Computed values

compound, space group, case, functional, result
Ce5Gd2O13, R3m, -, r²SCAN shifted to the HSE06 gap, refractive index at long wavelengths 2.29; electronic permittivity 5.25; refractive index at 589 nm 2.41; birefringence at long wavelengths 0.008; birefringence at 589 nm 0.004; Abbe number 13
Mg3Ga2Al2, Immm, -, r²SCAN, elastic constant (C44) 24.1 GPa; elastic constant (C55) 18.7 GPa; elastic constant (C66) 25.2 GPa
TlAgPuS3 (thallium silver plutonium sulfide), Cmcm, -, r²SCAN, electron mass (along a) 3.9 m_e; electron mass (along c) 6.0 m_e; electron mass (along b) 46 m_e
ScNb3Se6 (scandium niobium selenide), P63/mcm, -, r²SCAN, mean electron mass 0.54 m_e
LiBa2TcN4 (lithium barium technetium nitride), P21/m, -, r²SCAN, quadrupole coupling size (Tc) 4.55 MHz; highest NQR line (Tc) 0.728 MHz
Y3Sc3ReTe2 (yttrium scandium rhenium telluride), P-62m, -, r²SCAN, nearest neighbours (Sc–Re) 2.73 Å; nearest neighbours (Y–Re) 3.10 Å; nearest neighbours (Sc–Te) 3.16 Å
intermetallic Rh4Ir5, I4/mmm, 193Ir Mössbauer resonance, r²SCAN, mean isomer shift against Ir metal 0.39 mm/s
intermetallic CaMg4Cu, Pmma, -, r²SCAN, field gradient Vzz (Ca) 1.39 ×10²¹ V/m²; field gradient's asymmetry (Ca) 0.34; quadrupole coupling size (Ca) 1.38 MHz; highest NQR line (Ca) 0.291 MHz; field gradient Vzz (Cu) -0.98 ×10²¹ V/m²; field gradient's asymmetry (Cu) 0.72
C9H8Cl3NO2, P-1, -, r²SCAN+rVV10, mean electron mass 4.00 m_e
Rb8SnO6 (rubidium tin oxide), P63cm, 119Sn Mössbauer resonance, r²SCAN+rVV10, isomer shift against CaSnO3 or SnO2 (Sn) 0.62 mm/s; quadrupole splitting (Sn) -0.22 mm/s; field gradient Vzz (Sn) 2.69 ×10²¹ V/m²; field gradient's asymmetry (Sn) 0.00
YAm3N4 (yttrium americium nitride), Cmmm, -, r²SCAN, nearest neighbours (Y–N) 2.47 Å; nearest neighbours (Am–N) 2.48 Å
Cs2Hg3Se4 (cesium mercury selenide), Ibam, -, r²SCAN+rVV10, gap slope with pressure 45.7 meV/GPa; calculated gap slope with log volume -1.13 eV; calculated least direct gap slope with log volume -1.13 eV; hydrostatic bulk modulus 24.8 GPa
Rb3K2NpO6 (rubidium potassium neptunium oxide), C2/m, -, r²SCAN, "electrons per atom (filled shells, Rb 4p) 5.9; band centre from the valence band top (filled shells, Rb 4p) -10.03 eV; electrons per atom (filled shells, K 3p) 6.0; band centre from the valence band top (filled shells, K 3p) -11.97 eV; electrons per atom (filled shells, Np 6d) 1.8; band centre from the valence band top (filled shells, Np 6d) -2.51 eV"
Y3GaO6 (yttrium gallium oxide), Cmc21, -, r²SCAN, electron mass (along c) 0.49 m_e; electron mass (along a) 0.50 m_e; electron mass (along b) 0.52 m_e
intermetallic Sc6FeAl2, P-62m, -, r²SCAN, nearest neighbours (Sc–Fe) 2.62 Å; nearest neighbours (Sc–Al) 3.00 Å
Li3CuI4, I-42m, -, r²SCAN+rVV10 shifted to the HSE06 gap, refractive index at long wavelengths 1.89; electronic permittivity 3.56; refractive index at 589 nm 1.94; birefringence at long wavelengths 0.001; birefringence at 589 nm 0.001; Abbe number 27